r2SCAN+rVV10//rev-vdW-DF2 gives SiH₄(a) + Br(a) → SiH₃(a) + HBr(a) on NbSi₂(101̄2) (Si-terminated) (remark: the same calculation in rev-vdW-DF2 missed its lab check; the surface itself rearranges; a lower path, on which other bonds change too, may exist; only an estimate, as no saddle converged) an activation barrier with respect to the separately adsorbed reactants of 1.86 eV. rev-vdW-DF2//r2SCAN+rVV10 predicts that dichlorobis(cyclopentadienyl)hafnium adsorbed on a full inhibitor layer of (dimethylamino)trimethylsilane (bound by SiMe3(NMe2) + H* → SiC3H9* + C2H7N; 2.5 per nm²) on amorphous HfO2 with 6.7 OH per nm² (1.19 nm² cell) (remark: not checked against measurements; one patch of a glass that a learned potential made) has a molecular E_ads, negative for exothermic adsorption of -0.66 eV. HSE06-D3(BJ)//r2SCAN+rVV10 with a ωB97M-V cluster correction predicts that the reaction NH3(g) → NH2* + H* (dissociative adsorption) at the two atoms of one dimer (bare Si and bare Si) on H/Si(001)-(2×1), H-covered everywhere but the reaction site (lateral cell area of 2.36 nm²) (remark: not checked against measurements) has an adsorption energy before reaction (negative if bound) of -1.47 eV and an energy of the product relative to the separated reactants of -2.50 eV. rev-vdW-DF2 gives Zn-doped Rh(111) (one substitutional Zn in the topmost layer) a Zn height above the topmost atoms of the clean surface of 0.17 Å, an off-site relaxation distance of zinc of 0.17 Å, a r(Zn–nearest Rh) of 2.71 Å, a QTAIM charge of Zn of 0.36 e and a Δr_max (host atoms) of 0.02 Å. HSE06 on r2SCAN geometries predicts that an In atom (bonded to 4 O; to 5 O without the defect; 2.17 Å from the defect) at an O vacancy (charge +2; the missing O was bonded to 1 In, 1 Ga and 1 Zn; nearest metals Zn at 1.9 Å, In at 2.2 Å, Ga at 2.5 Å, Ga at 3.2 Å and Ga at 3.3 Å) in reduced-density amorphous InGaZnO₄ (ρ = 4.75 g cm⁻³) (remark: such values missed their lab check, which had only other elements; a learned potential made the glass) has a ¹¹⁵In quadrupolar coupling constant C_Q of -221 MHz. HSE predicts that InCa in No. 221 (cell and coordinates from the r²SCAN meta-GGA) (remark: the lattice has imaginary phonons at 295 K in one or more functionals) has a mean Fermi velocity vF of 11.6 ×10⁵ m/s. GGA-PBEsol predicts that the band of the O-H stretch of OH bonded to Si (one mode per cell) at the reacting site after the step O-H* + O-Hf(NEtMe)3* → (O)2Hf(NEtMe)2* + HNEtMe (earlier: Hf(NEtMe)4 binds at O-H and loses NEtMe as HNEtMe) on a-SiO₂ surface at a coverage of 4.1 OH/nm² (A_cell = 1.5 nm²) (remark: one small patch, and a learned potential made the glass; the product may have lower forms) has an average interatomic distance in the bonds that stretch of 0.977 Å. transition-state theory on optB88-vdW//r2SCAN+rVV10 gives AlCl3 adsorbed on a full inhibitor layer of aniline (bound by aniline → C6H6N* + ½ H2; 2.0 per nm²), less one molecule per cell, on clean W(110) surface (slab cell with a surface area of 1.48 nm²) (remark: not checked against measurements; with estimated vibrations) an Arrhenius parameter Ea of molecular desorption at 250 °C of 2.72 eV, a 150 °C rate constant for desorption as the intact molecule, as log10(k/s⁻¹) of -15.7, a 250 °C rate constant for desorption as the intact molecule, as log10(k/s⁻¹) of -9.5 and a 350 °C rate constant for desorption as the intact molecule, as log10(k/s⁻¹) of -5.3.